Computed values

transition-state theory on r2SCAN+rVV10 gives the reaction Si-H + NH3 → Si-NH2 + H2 of one molecule with one Si-H bond in Si₄₆N₃₂C₂₆H₂₈ model of a-SiCN:H at 21 at% H (cleavage of one 1.49 Å bond chosen for a low-lying transition state, between an attacked Si bonded to 1 H and 3 N and a leaving H bonded to 1 Si) (remark: not checked against measurements; the glass is a bond-switching model; other bonds change too; this glass's gap and easiest reactions may be those of defects; the highest of 2 saddles; no tunnelling or back reaction) an intrinsic rate constant at 400 °C with the molecule in place at the bond (log10 of the value in s⁻¹) of 4.6, a log10(r/s⁻¹) for the per-bond rate r at 400 °C and an equilibrium gas pressure of 1 bar of 1.1, an intrinsic rate constant at 900 °C with the molecule in place at the bond (log10 of the value in s⁻¹) of 7.5 and a log10(r/s⁻¹) for the per-bond rate r at 900 °C and an equilibrium gas pressure of 1 bar of 2.7.
DD-PBE0 predicts that oxygen vacancy in amorphous mixed In–Ga oxide, metal ratio In:Ga = 1:1 (remark: a learned potential made the glass; may be too deep; leaves out levels buried in the valence band; some of its traps are shallow in r2SCAN, and may ionise in a larger cell) has a standard deviation over sites of the occupied Kohn-Sham defect level, charge 0 of 0.46 eV.
rev-vdW-DF2 predicts that SiF₂ on the Si-terminated (111) surface of C54-phase TiSi₂ (remark: this method missed its lab check on binding energies) has a ΔG_ads (harmonic approximation, 200 °C, 10 Pa) of -0.40 eV, a ΔG_ads (harmonic approximation, 300 °C, 10 Pa) of -0.16 eV and a ΔG_ads (harmonic approximation, 400 °C, 10 Pa) of 0.09 eV.
transition-state theory on rev-vdW-DF2//r2SCAN+rVV10 predicts that RuO4 adsorbed on a full inhibitor layer of pyridine (bound by pyridine → C5H4N* + ½ H2; 4.5 per nm²) on bare TiN(100) (1.78 nm² cell, gas at 10 Pa) (remark: not checked against measurements; its electronic state is in doubt; the adsorbed precursor is ionized, so this holds only at about one per cell; with estimated vibrations) has a lg θeq for molecular adsorption at 250 °C, with no reactions considered of 0.0.
r2SCAN+rVV10 predicts that zinc-blende Al₀.₆₇Sc₀.₃₃N co-doped with 2.08% Ti on the cation sublattice and 2.08% C on the anion sublattice (no applied stress, one SQS realization with cell contents Al₃₁Sc₁₆TiCN₄₇) has a V per cation of 23.39 Å^3.
a collision-limit estimate on ωB97M(2)//PBE0-D3(BJ) predicts that the gas-phase reaction LaCp2(NCO) → LaCp2 + NCO (remark: not checked against measurements) has a log10 of an upper bound on the high-pressure rate constant in s⁻¹ at 200 °C of -39.7, a log10 of an upper bound on the high-pressure rate constant in s⁻¹ at 300 °C of -29.7 and a log10 of an upper bound on the high-pressure rate constant in s⁻¹ at 400 °C of -22.7.
r2SCAN + dilute-defect thermodynamics with r2SCAN vibrations predicts that the zirconium vacancy (V_Zr) in zirconium monosilicide (ZrSi) [Cmcm] (remark: this method missed its lab check on diffusion in compounds) has a log10 ceq (per lattice site) at 400 °C, stoichiometric composition of -16.5, a log10 of the equilibrium defect concentration per lattice site at 400 °C with 0.2 at.% excess Si of -6.6 and a log10 of the equilibrium defect concentration per lattice site at 400 °C with 0.2 at.% excess Zr of -30.6.
DFT (r2SCAN) gives the polar Pca2₁ phase of HfO₂ with 6.25 cat.% Ce (no applied stress, one SQS realization with cell contents Hf₃₀Ce₂O₆₄) (remark: not checked against measurements) a calculated bandgap (counting any defect levels) of 2.34 eV.
transition-state theory on r2SCAN+rVV10 gives the reaction Ti(NMe2)4 → C8H23N4Ti* + H* (by C-H scission; Ti(NMe2)4 = tetrakis(dimethylamido)titanium) at a full inhibitor layer of (dimethylamino)trimethylsilane (bound by SiMe3(NMe2) → SiC5H14N* + ½ H2; 1.9 per nm²) on bare ruthenium(0001) (surface cell area 1.57 nm², p = 10 Pa) (remark: not checked against measurements; assumes that the H is carried off; the inhibitors move aside, over an unknown barrier; with estimated vibrations) a log10(r_net / s⁻¹) per site at 150 °C, competing reactions neglected of -12.1, a log10(r_net / s⁻¹) per site at 250 °C, competing reactions neglected of -11.1 and a log10(r_net / s⁻¹) per site at 350 °C, competing reactions neglected of -10.4.
PBEsol on HSE06 geometries predicts that the carbon–vacancy complex (C_Si–V_N) in beta-trisilicon tetranitride [P6₃/m] (charge 0, spin 1/2, on the N site with 3 Si at a mean 1.73 Å, about Cs symmetry, nucleus: Si with 3 N at 1.76 to 1.79 Å, 3.34 Å from the atom with the most spin) has a Voronoi spin population of the atom of 0.018 electrons.
optB88-vdW//rev-vdW-DF2 predicts that CHNH on the Si-terminated IrSi(011) surface (axes b < a < c) (remark: the same calculation in rev-vdW-DF2 missed its lab check) has a formation energy (gas-phase references: CH₄, NH₃, H₂) of 0.88 eV.
transition-state theory on ωB97M-V//r2SCAN+rVV10 gives the reaction O-H* + MoO2Cl2 → O-MoO2Cl* + HCl at a full inhibitor layer of acetic acid (bound by AcOH + OH* → C2H3O2* + H2O; 5.4 per nm²), less one molecule per cell, on amorphous Al₂O₃ with 7.2 OH/nm² (surface cell area 1.11 nm², p = 10 Pa) (remark: not checked against measurements; one patch of a glass that a learned potential made; the reference layer relaxed to a lower form; the slab has a lower form; with estimated vibrations) an Arrhenius activation energy Ea with the adsorbed state as initial state, T = 400 °C of 1.50 eV, a log10[k(400 °C)/s⁻¹] for the adsorbed precursor state reacting of 2.0, a common logarithm of the rate coefficient for the reverse process (per second) at 400 °C of 8.4, an EA (Arrhenius) for volatile product desorption at 400 °C of 0.44 eV, a lg(k_des/s⁻¹) for gaseous product desorption, T = 400 °C of 12.3 and a base-10 logarithm of the reactive sticking coefficient, 400 °C of -7.0.